DFT results

Calculations on HgInPSe (R3m) with r2SCAN+rVV10 yield a per cent change in a-axis length for a unit-cell volume change of 1 per cent of 0.37 and a Δc/c (%) per 1% ΔV/V of 0.26. Calculations on orthorhombic Sr3VO6 (Cmc2_1, no. 36) with DFT-r2SCAN yield a per cent change in a-axis length for a unit-cell volume change of 1 per cent of 0.33, a per cent change in b-axis length for a unit-cell volume change of 1 per cent of 0.50 and a Δc/c (%) per 1% ΔV/V of 0.17. Calculations on monoclinic wolframite-type CuWO4 (P2/c, no. 13) with DFT-r2SCAN yield a per cent change in a-axis length for a unit-cell volume change of 1 per cent of 0.52, a per cent change in b-axis length for a unit-cell volume change of 1 per cent of 0.13 and a Δc/c (%) per 1% ΔV/V of 0.41. With r2SCAN+U, we obtain for tetragonal MgMn2O4 (remark: In frozen waves, with the same functional and other k-points, the mode nearest to the one at 191 cm⁻¹ lies at 202, so that frequency is doubtful) a per cent change in a-axis length for a unit-cell volume change of 1 per cent of 0.22 and a Δc/c (%) per 1% ΔV/V of 0.55. With DFT-r2SCAN, we obtain for tetragonal NdMg12 (I4/mmm, no. 139) a per cent change in a-axis length for a unit-cell volume change of 1 per cent of 0.33 and a Δc/c (%) per 1% ΔV/V of 0.35. With DFT-r2SCAN, we obtain for Pd2In3 (P-3m1) a per cent change in a-axis length for a unit-cell volume change of 1 per cent of 0.37 and a Δc/c (%) per 1% ΔV/V of 0.26. Calculations on B8 AlAs with DFT-r2SCAN yield a per cent change in a-axis length for a unit-cell volume change of 1 per cent of 0.35 and a Δc/c (%) per 1% ΔV/V of 0.31. Calculations on tetragonal ErBi2O4Br (P4/mmm, no. 123) with DFT-r2SCAN yield a per cent change in a-axis length for a unit-cell volume change of 1 per cent of 0.17 and a Δc/c (%) per 1% ΔV/V of 0.66. With DFT-r2SCAN, we obtain for tetragonal Y2O2(SeO4) (I4_1/acd, no. 142) a per cent change in a-axis length for a unit-cell volume change of 1 per cent of 0.36 and a Δc/c (%) per 1% ΔV/V of 0.28. Calculations on FeCr2Se4 (C2/m) with DFT-r2SCAN yield a per cent change in a-axis length for a unit-cell volume change of 1 per cent of 0.32, a per cent change in b-axis length for a unit-cell volume change of 1 per cent of 0.29 and a Δc/c (%) per 1% ΔV/V of 0.31. Calculations on tetragonal Ti2Ga3 (P4/m, no. 83) with DFT-r2SCAN yield a per cent change in a-axis length for a unit-cell volume change of 1 per cent of 0.34 and a Δc/c (%) per 1% ΔV/V of 0.32. With DFT-r2SCAN, we obtain for orthorhombic LaScS3 (Pnma, no. 62) a per cent change in a-axis length for a unit-cell volume change of 1 per cent of 0.20, a per cent change in b-axis length for a unit-cell volume change of 1 per cent of 0.33 and a Δc/c (%) per 1% ΔV/V of 0.47. Calculations on NASICON-type MnTi4(PO4)6 with r2SCAN+U yield a per cent change in a-axis length for a unit-cell volume change of 1 per cent of 0.22 and a Δc/c (%) per 1% ΔV/V of 0.56. With r2SCAN+rVV10, we obtain for tetragonal MgGa2SnAs4 (I-42m, no. 121) a per cent change in a-axis length for a unit-cell volume change of 1 per cent of 0.35 and a Δc/c (%) per 1% ΔV/V of 0.30. Calculations on Nb5B6 (Cmmm) with DFT-r2SCAN yield a per cent change in a-axis length for a unit-cell volume change of 1 per cent of 0.32, a per cent change in b-axis length for a unit-cell volume change of 1 per cent of 0.33 and a Δc/c (%) per 1% ΔV/V of 0.36. Calculations on monoclinic Ni2FeSe4 (C2/m, no. 12) with DFT-r2SCAN yield a per cent change in a-axis length for a unit-cell volume change of 1 per cent of 0.47, a per cent change in b-axis length for a unit-cell volume change of 1 per cent of 0.25 and a Δc/c (%) per 1% ΔV/V of 0.24. Calculations on monoclinic SrTa2V2O11 (Cm, no. 8) with DFT-r2SCAN yield a per cent change in a-axis length for a unit-cell volume change of 1 per cent of 0.29, a per cent change in b-axis length for a unit-cell volume change of 1 per cent of 0.19 and a Δc/c (%) per 1% ΔV/V of 0.54. Calculations on monoclinic BiAsO4 (P2_1/c, no. 14) with DFT-r2SCAN yield a per cent change in a-axis length for a unit-cell volume change of 1 per cent of 0.19, a per cent change in b-axis length for a unit-cell volume change of 1 per cent of 0.55 and a Δc/c (%) per 1% ΔV/V of 0.10. Calculations on anti-K2NiF4-type Ba4Bi2O with r2SCAN+rVV10 yield a per cent change in a-axis length for a unit-cell volume change of 1 per cent of 0.30 and a Δc/c (%) per 1% ΔV/V of 0.39. With DFT-r2SCAN, we obtain for orthorhombic MnFeP a per cent change in a-axis length for a unit-cell volume change of 1 per cent of 0.49, a per cent change in b-axis length for a unit-cell volume change of 1 per cent of 0.34 and a Δc/c (%) per 1% ΔV/V of 0.17. Calculations on TaRhGe (Pnma) with DFT-r2SCAN yield a per cent change in a-axis length for a unit-cell volume change of 1 per cent of 0.37, a per cent change in b-axis length for a unit-cell volume change of 1 per cent of 0.34 and a Δc/c (%) per 1% ΔV/V of 0.30. With DFT-r2SCAN, we obtain for orthorhombic ZrPtSi (Pnma, no. 62) a per cent change in a-axis length for a unit-cell volume change of 1 per cent of 0.36, a per cent change in b-axis length for a unit-cell volume change of 1 per cent of 0.35 and a Δc/c (%) per 1% ΔV/V of 0.29. With DFT-r2SCAN, we obtain for orthorhombic Gd3RuO7 (Cmc2_1, no. 36) a per cent change in a-axis length for a unit-cell volume change of 1 per cent of 0.13, a per cent change in b-axis length for a unit-cell volume change of 1 per cent of 0.67 and a Δc/c (%) per 1% ΔV/V of 0.20. With r2SCAN+U, we obtain for tetragonal BaYCuFeO5 (P4mm, no. 99) a per cent change in a-axis length for a unit-cell volume change of 1 per cent of 0.12 and a Δc/c (%) per 1% ΔV/V of 0.76. With DFT-r2SCAN, we obtain for orthorhombic Sr2PO3N (Pnma, no. 62) a per cent change in a-axis length for a unit-cell volume change of 1 per cent of 0.30, a per cent change in b-axis length for a unit-cell volume change of 1 per cent of 0.39 and a Δc/c (%) per 1% ΔV/V of 0.31. Calculations on orthorhombic Ba2CoO4 (Pnma, no. 62) with r2SCAN+U yield a per cent change in a-axis length for a unit-cell volume change of 1 per cent of 0.15, a per cent change in b-axis length for a unit-cell volume change of 1 per cent of 0.38 and a Δc/c (%) per 1% ΔV/V of 0.46. With r2SCAN+U, we obtain for triclinic FeTiF6 (P-1, no. 2) a per cent change in a-axis length for a unit-cell volume change of 1 per cent of 0.57, a per cent change in b-axis length for a unit-cell volume change of 1 per cent of 0.53 and a Δc/c (%) per 1% ΔV/V of 0.10. With r2SCAN+rVV10, we obtain for alpha-SnSe (Pnma, no. 62) a per cent change in a-axis length for a unit-cell volume change of 1 per cent of 0.33, a per cent change in b-axis length for a unit-cell volume change of 1 per cent of 0.08 and a Δc/c (%) per 1% ΔV/V of 0.60. Calculations on hexagonal NdAuGe (P6_3mc, no. 186) with DFT-r2SCAN yield a per cent change in a-axis length for a unit-cell volume change of 1 per cent of 0.15 and a Δc/c (%) per 1% ΔV/V of 0.70. With DFT-r2SCAN, we obtain for MgIn2O4 (P4122) a per cent change in a-axis length for a unit-cell volume change of 1 per cent of 0.34 and a Δc/c (%) per 1% ΔV/V of 0.32. With DFT-r2SCAN, we obtain for rhombohedral CdAl4As4S (R3m, no. 160) a per cent change in a-axis length for a unit-cell volume change of 1 per cent of 0.34 and a Δc/c (%) per 1% ΔV/V of 0.31. Calculations on monoclinic Ho2SiO5 (P2_1/c, no. 14) with DFT-r2SCAN yield a per cent change in a-axis length for a unit-cell volume change of 1 per cent of 0.41, a per cent change in b-axis length for a unit-cell volume change of 1 per cent of 0.19 and a Δc/c (%) per 1% ΔV/V of 0.34.